Compound & Space group & Case & Method & Remark & Result \\
\hline
alpha-Ge & - & substitutional N, at the measured lattice, charge -1, C3v symmetry, local vibrational mode: the only one, 2-fold degenerate & r2SCAN & may depend on the cell's size and k-points & kinetic energy distribution (KED) fraction for the N atom in the defect 0.92; fraction of the mode's kinetic energy on a Ge atom 1.95 Å from the defect's N atom (largest fraction among 3 such atoms) 0.03; fraction of the mode's kinetic energy on a Ge atom 1.95 Å from the defect's N atom (2nd largest fraction among 3 such atoms) 0.03; mode KE fraction on one Ge at 1.95 Å from defect N (3rd highest of 3 values) 0.03 \\
monoclinic HfO2 & P21/c & Si-F pair (Si_Hf–F_i), charge -1, C1 symmetry, local vibrational mode: the highest of 4, shared by the defect's Si and F & r2SCAN & - & kinetic energy distribution (KED) fraction for the Si atom in the defect 0.46; kinetic energy distribution (KED) fraction for the F atom in the defect 0.37; normalized kinetic energy distribution (KED) weight in the mode for a neighboring O atom 1.60 Å away from the defect's Si 0.13 \\
Hf1 O4 Si1 & I41/amd & H in an interstitial position, charge +1, C1 symmetry, local vibrational mode: the 4th highest of 4, mostly of atoms other than the defect's H, in a phonon gap & r2SCAN & - & normalized kinetic energy distribution (KED) weight in the mode for a neighboring O atom 1.00 Å away from the defect's H 0.56; squared amplitude of the normalized mass-weighted eigenvector on a Si atom close to the defect 0.27; kinetic energy distribution (KED) fraction for the H atom in the defect 0.07 \\
diamond cubic Si & - & C-S pair (C_Si–S_Si), charge +1, C3v symmetry, local vibrational mode: the only one, 2-fold degenerate & r2SCAN & - & kinetic energy distribution (KED) fraction for the C atom in the defect 0.80; fraction of the mode's kinetic energy on a Si atom 1.91 Å from the defect's C atom (largest fraction among 3 such atoms) 0.07; fraction of the mode's kinetic energy on a Si atom 1.91 Å from the defect's C atom (2nd largest fraction among 3 such atoms) 0.06; mode KE fraction on one Si at 1.91 Å from defect C (3rd highest of 3 values) 0.06 \\
zinc blende GaAs & F-43m & H in an interstitial position, charge -1, C3v symmetry, local vibrational mode: the highest of 2, mainly a stretch of Ga-H & r2SCAN & - & kinetic energy distribution (KED) fraction for the H atom in the defect 0.99; displacement angle θ relative to ⟨111⟩ (defect H) 0 degrees \\
Hf1 O4 Zr1 & Pc & vacancy-H pair (v_O–H_i), polar orthorhombic phase, Hf and Zr in alternate (001) planes, charge +1, at a 3-fold site of O, C1 symmetry, local vibrational mode: the 2nd highest of 3 & r2SCAN & the H fills the vacancy; the structure may be metastable in r2SCAN & kinetic energy distribution (KED) fraction for the H atom in the defect 0.93 \\
zinc blende SiGe & F-43m & F-O pair (F_i–O_i), an ordered alloy, charge -1, Cs symmetry, local vibrational mode: the highest of 7 found about its light atoms, mainly a stretch of Si-O & r2SCAN & the defect has a further local mode, which wasn't calculated & kinetic energy distribution (KED) fraction for the O atom in the defect 0.73; fraction of the mode's kinetic energy on a Si atom 1.63 Å from the defect's O atom 0.26; displacement angle θ relative to ⟨111⟩ (defect O) 19 degrees \\
alpha-quartz SiO2 & P3221 & O-O pair (O_i–O_i), charge +1, C1 but nearly C2 symmetry, local vibrational mode: the only one, mainly a stretch of O-O & r2SCAN & - & mode kinetic energy fraction on one of the two defect O atoms 0.50; modal KE fraction on the other defect O 0.50; polar angle θ of the displacement relative to c (other O of the two in the defect) 27 degrees \\
Ga1 In1 O4 Zn1 & P2/m & Si-Zn pair (Si_Ga–Zn_Ga), Ga and Zn ordered in rows, charge 0, C1 symmetry, local vibrational mode: the highest of 4 & r2SCAN & - & kinetic energy distribution (KED) fraction for the Si atom in the defect 0.45; normalized kinetic energy distribution (KED) weight in the mode for a neighboring O atom 1.63 Å away from the defect's Si 0.37; normalized kinetic energy distribution (KED) weight in the mode for a neighboring O atom 1.64 Å away from the defect's Si 0.15 \\
zinc-blende GaP & F-43m & vacancy of Ga next to interstitial H, charge 0, C3v symmetry, local vibrational mode: the 2nd highest of 2, a bend or wag of H across its bond to P, 2-fold degenerate & r2SCAN & less sure, as it changed much in a smaller cell & kinetic energy distribution (KED) fraction for the H atom in the defect 0.92; fraction of the mode's kinetic energy on a P atom 1.41 Å from the defect's H atom 0.06 \\
β-Si3N4 & - & Al-C pair (Al_Si–C_Si), charge 0, C1 symmetry, local vibrational mode: the 2nd highest of 3 & r2SCAN & - & kinetic energy distribution (KED) fraction for the C atom in the defect 0.58; normalized kinetic energy distribution (KED) weight in the mode for a neighboring N atom 1.39 Å away from the defect's C 0.16; normalized kinetic energy distribution (KED) weight in the mode for a neighboring N atom 1.41 Å away from the defect's C 0.07; normalized kinetic energy distribution (KED) weight in the mode for a neighboring N atom 1.36 Å away from the defect's C 0.05; angle between the c axis and the displacement of the defect C atom 49 degrees \\
monoclinic ZrO2 & - & C-C pair (C_O–C_O), charge +4, at a 3-fold site of O, C1 symmetry, local vibrational mode: the 3rd highest of 3 & r2SCAN & - & normalized kinetic energy distribution (KED) weight in the mode for a neighboring O atom 1.37 Å away from the defect's C 0.28; normalized kinetic energy distribution (KED) weight in the mode for a neighboring O atom 1.38 Å away from the defect's C 0.27; mode kinetic energy fraction on one of the two defect C atoms 0.26; modal KE fraction on the other defect C 0.17 \\